Computed values

Crystal & Case & Theory & Remark & Result \\
\hline
acetylacetone (enol) adsorbed on bare Ge(100), with buckled dimers (p(2×2)) & molecular adsorbate, areal density 0.78 nm⁻² & RPA+rSE@PBEsol//r2SCAN+rVV10 & this method missed its lab check & E_ad (negative values indicate attraction to the surface) -1.42 eV \\
NO adsorbed on Al-terminated Al3Ta(110) & - & rev-vdW-DF2 & this method missed its lab check & adsorption energy, with more negative values meaning stronger binding -2.57 eV; formation energy taking NH3(g), H2O(g) and H2(g) as reference states 1.64 eV \\
SiH3(NMe2) adsorbed on hydroxylated monoclinic HfO2(-111), with 2.3 terminal OH and 2.3 bridging OH per nm² & molecular adsorbate, areal density 0.76 nm⁻² & RPA+rSE@PBEsol//r2SCAN+rVV10 & not checked against measurements & E_ad (negative values indicate attraction to the surface) -1.46 eV \\
atomic N adsorbed on α-cristobalite SiO2(101) with 4.9 Si-CH3 per nm² & coverage of 0.61 nm⁻² & ωB97M-V//r2SCAN+rVV10 & not checked against measurements; at best metastable, as a reacted form is lower in r2SCAN+rVV10 & E_ad (negative values indicate attraction to the surface) -0.10 eV; ΔE_ads relative to ½ N2(g) 4.91 eV \\
SbBr3 on hydroxylated α-Al2O3(0001) with 15.3 bridging OH per nm² & molecular adsorbate, areal density 0.73 nm⁻² & HSE06-D3//r2SCAN+rVV10 & not checked against measurements & E_ad (negative values indicate attraction to the surface) -1.61 eV \\
O3 adsorbed on the clean m-ZrO2(-111) surface & molecular adsorbate, areal density 0.75 nm⁻² & ωB97M-V//r2SCAN+rVV10 & - & E_ad (negative values indicate attraction to the surface) -1.41 eV \\
SiH2Cl2 adsorbed on Si-terminated TaSi2(10-12) & - & optB88-vdW//rev-vdW-DF2 & the same calculation in rev-vdW-DF2 missed its lab check; some starts fell apart, so it may be short-lived & adsorption energy, with more negative values meaning stronger binding -0.73 eV; formation energy taking HCl(g), SiH4(g) and H2(g) as reference states -2.38 eV \\
atomic Cl adsorbed on bare tetragonal SrTiO3(001), TiO2-ended & coverage of 0.83 nm⁻² & RPBE-D3//r2SCAN+rVV10 & not checked against measurements; a self-trapped state could be lower; the gap nearly closes, so it's sensitive to the cell and method; the real surface's reconstruction is left out & E_ad (negative values indicate attraction to the surface) -1.95 eV; ΔE_ads relative to ½ Cl2(g) -0.66 eV \\
SiBr3I adsorbed on Si-terminated ZrSi2(021) (axes c < a < b) & - & rev-vdW-DF2 & this method missed its lab check & adsorption energy, with more negative values meaning stronger binding -0.77 eV; formation energy relative to HBr(g), SiH4(g), HI(g) and H2(g) -3.68 eV \\
acetylacetone (enol) adsorbed on bare Rh(111) & coverage 1.01 per nm², intact & vdW-DF2 & the same calculation in r2SCAN+rVV10 missed its lab check & E_ad (negative values indicate attraction to the surface) -0.53 eV \\
AlH2(hfac) adsorbed on the Cu(111) surface & hfac: hexafluoroacetylacetonate & optB88-vdW//rev-vdW-DF2 & the same calculation in rev-vdW-DF2 missed its lab check; a bond is so stretched that an adsorbate may be little more than its pieces & adsorption energy, with more negative values meaning stronger binding -1.37 eV; formation energy (reference states: Al(s), H2O(g), CH4(g), HF(g), H2(g)) 6.94 eV \\
B2H6 adsorbed on Cl-terminated Si(100)-(2×1) with one Cl per dimer atom & molecular adsorbate, areal density 0.85 nm⁻² & RPBE-D3//r2SCAN+rVV10 & not checked against measurements & E_ad (negative values indicate attraction to the surface) -0.17 eV \\
H2 adsorbed on bare MgO(100) & coverage 0.71 per nm², intact & ωB97M-V//r2SCAN+rVV10 & - & E_ad (negative values indicate attraction to the surface) -0.09 eV \\
BCl3 adsorbed on hydroxylated bixbyite Y2O3(111) with 3.1 × 10¹⁴ bridging OH per cm² & molecular adsorbate, areal density 0.52 nm⁻² & r2SCAN+rVV10 & not checked against measurements & E_ad (negative values indicate attraction to the surface) -3.53 eV \\
SiH2Cl2 on pristine hexagonal wurtzite ZnO(10-10) & molecular adsorbate, areal density 0.75 nm⁻² & RPBE-D3//r2SCAN+rVV10 & not checked against measurements; partly dissociated, with a bond stretched by over 18%; a bond of the surface opens & E_ad (negative values indicate attraction to the surface) -2.41 eV \\
tricarbonyl(2,3-dimethylbutadiene)ruthenium adsorbed on Ru(0001), with a full layer of H in fcc hollows & molecular adsorbate, areal density 0.99 nm⁻² & r2SCAN+rVV10 & not checked against measurements & E_ad (negative values indicate attraction to the surface) -0.69 eV \\
SiMe3(NMe2) adsorbed on bare θ-TaN(0001), ending in Ta & molecular adsorbate, areal density 1.12 nm⁻² & rev-vdW-DF2 & the same calculation in r2SCAN+rVV10 missed its lab check; the surface is metastable, as it has a lower form; at best metastable, as a reacted form is lower in r2SCAN+rVV10 & E_ad (negative values indicate attraction to the surface) -0.97 eV \\
SiCl3CH3* on the Si-terminated RhSi(011) surface (MnP structure type, axes b < a < c) & - & RPBE//rev-vdW-DF2 & the same calculation in rev-vdW-DF2 missed its lab check & adsorption energy, with more negative values meaning stronger binding 0.27 eV; formation energy relative to CH4(g), SiH4(g), HCl(g) and H2(g) -1.69 eV \\
NH3 adsorbed on amorphous Si3N4 with 4.3 NH2 and 4.3 NH per nm² & coverage 0.86 per nm², intact & ωB97M-V//r2SCAN+rVV10 & not checked against measurements; one small patch, and a learned potential made the glass; the surface is metastable, as it has a lower form & E_ad (negative values indicate attraction to the surface) -0.54 eV \\
TiBr4 on the Si-terminated C49-TiSi2(021) surface (a < c < b) & - & RPBE//rev-vdW-DF2 & the same calculation in rev-vdW-DF2 missed its lab check; some starts fell apart, so it may be short-lived & adsorption energy, with more negative values meaning stronger binding 0.25 eV; formation energy relative to Ti(s), HBr(g) and H2(g) -4.51 eV \\
SiH3Cl adsorbed on Si-terminated CoSi2(111) precovered with 5.4 SiCl per nm² & 1.12 nm² cell & optB88-vdW//rev-vdW-DF2 & the same calculation in rev-vdW-DF2 missed its lab check on clean surfaces & adsorption energy, with more negative values meaning stronger binding -0.55 eV; adsorption energy penalty vs. the clean surface (positive = weaker binding) -0.18 eV \\
atomic F adsorbed on fluorinated rutile TiO2(110), with 5.2 terminal F and 5.2 bridging F per nm² & coverage of 0.87 nm⁻² & rev-vdW-DF2//r2SCAN+rVV10 & not checked against measurements; depends on the slab's thickness; the surface is metastable, as it has a lower form; a bond of the surface opens & E_ad (negative values indicate attraction to the surface) -2.27 eV; ΔE_ads relative to ½ F2(g) -1.09 eV \\
thiophene adsorbed on bare Cu2O(111) & coverage 0.81 per nm², intact & HSE06-D3//r2SCAN+rVV10 & not checked against measurements & E_ad (negative values indicate attraction to the surface) -1.48 eV \\
CHF3/Ir(111), clean surface & molecular adsorbate, areal density 0.98 nm⁻² & vdW-DF2 & the same calculation in r2SCAN+rVV10 missed its lab check & E_ad (negative values indicate attraction to the surface) -0.19 eV \\
BF3 over Mo(110) half covered by a (2×1) O adlayer in threefold hollows & molecular adsorbate, areal density 0.89 nm⁻² & vdW-DF2 & not checked against measurements & E_ad (negative values indicate attraction to the surface) -0.49 eV \\
(3-aminopropyl)triethoxysilane adsorbed on bare α-MoO3(010) & coverage 0.77 per nm², intact & RPBE-D3//r2SCAN+rVV10 & not checked against measurements & E_ad (negative values indicate attraction to the surface) -0.70 eV \\
hexafluoroacetylacetone (enol) adsorbed on bare InP(110) & coverage 0.68 per nm², intact & HSE06-D3//r2SCAN+rVV10 & the same calculation in r2SCAN+rVV10 missed its lab check & E_ad (negative values indicate attraction to the surface) -1.24 eV \\
Si0.5Ge0.5(100)-(2×1) with Cl-capped dimers (one Cl per dimer atom) and adsorbed B2H6 & molecular adsorbate, areal density 0.82 nm⁻² & rev-vdW-DF2//r2SCAN+rVV10 & not checked against measurements; one random arrangement of the alloy & E_ad (negative values indicate attraction to the surface) -0.18 eV \\
InMe3 adsorbed on a free sheet of graphene & molecular adsorbate, areal density 0.77 nm⁻² & RPBE-D3//r2SCAN+rVV10 & not checked against measurements & E_ad (negative values indicate attraction to the surface) -0.52 eV \\
SiMe3(NMe2) adsorbed on bare hexagonal La2O3(0001) & coverage 0.83 per nm², intact & rev-vdW-DF2//r2SCAN+rVV10 & not checked against measurements & E_ad (negative values indicate attraction to the surface) -0.78 eV \\
Zn(iPr-amd)(C2H5) adsorbed on Co(0001) & iPr-amd: N,N'-diisopropylacetamidinate & r2SCAN+rVV10//rev-vdW-DF2 & the same calculation in rev-vdW-DF2 missed its lab check & adsorption energy, with more negative values meaning stronger binding -2.64 eV; formation energy taking Zn(s), CH4(g), NH3(g) and H2(g) as the reference states 7.27 eV \\
CH2NH on the mixed silicon/titanium-terminated Ti5Si3 (0001) surface & - & r2SCAN+rVV10//rev-vdW-DF2 & the same calculation in rev-vdW-DF2 missed its lab check; run without spin, with rev-vdW-DF2's change with spin added; the program warned about an electronic state & adsorption energy, with more negative values meaning stronger binding -3.00 eV; formation energy taking CH4(g), NH3(g) and H2(g) as reference states -0.32 eV \\